DFT results

Compound  Symmetry  Case  Functional  Remark  Result
the reaction Ru(C6H6)(chd)* → Ru(C6H6)* + chd* on Ru(0001) precovered with 3.8 NH per nm²  -  1.59 nm² cell, chd: 1,3-cyclohexadiene  rev-vdW-DF2  this method missed its lab check on clean surfaces' barriers; the clean surface's value is doubtful; only an estimate, as no saddle converged; it binds differently on the clean surface  ETS(covered) − ETS(clean), both relative to the gas phase 3.28 eV
polar Pca2₁ ZrO2 with cation-site Y and anion-site H fractions of 3.12% and 1.56% respectively  -  no applied stress, Zr31YO63H quasirandom supercell (one configuration), homogeneous reversal via polar-spacer layer interchange  HSE06 on r2SCAN+rVV10 geometries  -  theoretical band gap (at the transition state) 5.63 eV
Al(OH)2(H2O)-NHAl(OH)2(H2O) + HF2⁻ + NH4⁺ reaction (aqueous, Al-N cleavage, AlN cluster model)  -  extra explicit H2O: 3, etchant: 1 mol/L, preassociated, pathway: metal binds incoming ligand first  r2SCAN-D4/SMD//B3LYP-D4  this method missed its lab check; the change with temperature is unreliable; the metal has fewer neighbors than in many solids, so may react far more easily than its film; the metal may hold too few waters; ωB97M-V's barriers on metals are below measured ones; forms with a further bridge, which can be much lower, were left out  base-10 logarithm of the per-bond Eyring rate in s⁻¹ at 80 °C and a pre-associated etchant concentration of 1 mol L⁻¹ 6.5
amorphous In-Zn oxide (In:Zn = 1:3)  -  O atom (bonded to 4 Zn; 2.51 Å from the defect) at an O vacancy with one H 2.2 Å away (charge -1; as H on metal; the missing O was bonded to 1 In and 3 Zn; the metals nearest to the vacant site are Zn at 1.6 Å, In at 1.9 Å, Zn at 2.1 Å, Zn at 2.2 Å and Zn at 3.2 Å)  DFT (r2SCAN)  not checked against measurements; a learned potential made the glass; the structure isn't a minimum in HSE06; it may ionize in a larger cell; metals trap two of the electrons, and in HSE06 such forms are almost never as stable as charge +1; without the cell's charged background, about 0.2 eV higher per unit of positive charge; with the core hole its sign may differ  O 1s XPS binding energy shift (initial-state approximation) referenced to the mean of all O sites in the defect-free film -0.05 eV; O 1s binding energy shift without final-state effects, relative to the same atom in the absence of the defect 0.10 eV
the aqueous cleavage of the Mo-N bond of MoO2(OH)-NHMoO2OH (a cluster model of the oxidised surface of a nitride of Mo) by water  -  3 further explicit waters, in pure water, hydrolysis  ωB97M-V/C-PCM//B3LYP-D4  this method missed its lab check; the change with temperature is unreliable; the metal has fewer neighbors than in many solids, so may react far more easily than its film; the metal may hold too few waters; ωB97M-V's barriers on metals are below measured ones; forms with a further bridge, which can be much lower, were left out  per-bond log10 TST rate (rate in s⁻¹) in water alone at T = 80 °C 8.4; per-bond log10 TST rate (rate in s⁻¹) in water alone at T = 160 °C 9.2
Si(110) surface with each topmost Si atom bonded to one H atom  -  etch step (*Si)(*SiH)2Si(OCH3) + HCl(g) → (*Si)(*SiH)SiCl(OCH3) + *SiH2 (HCl breaking the Si-Si chain bond), lateral cell size: 1.25 nm²  rev-vdW-DF2//r2SCAN+rVV10  r2SCAN+rVV10 missed its lab check on barriers  E(TS) − E(adsorbed reactants) 1.46 eV; transition-state energy relative to the separated reactants 1.23 eV; Ea,rev 0.96 eV; overall energy barrier (largest rise from any state to a later one) 1.46 eV
InGaZnO4 (R3m) with V on 11.1% of the Zn sites (1.4×10²¹ cm⁻³)  -  crystal with Ga and Zn in separate layers, periodic array of neutral dopants, at the undoped r2SCAN lattice, no spin-orbit coupling  DFT (r2SCAN)  not checked against measurements  band center of the minority-spin V d impurity band in the conduction band relative to E_VBM 5.33 eV; E − EV at the bottom of the minority-spin V d conduction-band level 4.94 eV; E_top of the minority-spin V d conduction-band level − E_VBM 6.02 eV; occupation of the minority-spin V d state in the CB 0.0 %; localisation on V of the minority-spin V d level resonant in the conduction band 56 %
Zn4SeS3  P-43m  P on Se's site, an ordered alloy  hybrid DFT (HSE06)  not checked against measurements  ZPL (e⁻ capture at q = 0) 2.34 eV; relaxation energy for electron capture in charge state 0 0.45 eV; mean phonon energy ħω for electron capture at q = 0 28 meV; lower-bound Huang-Rhys factor for capture of an electron by the defect with charge 0 15.7; classical barrier for electron capture by multiphonon emission at a center of charge 0 2.02 eV; vertical emission energy for radiative electron capture by the 0 state 1.90 eV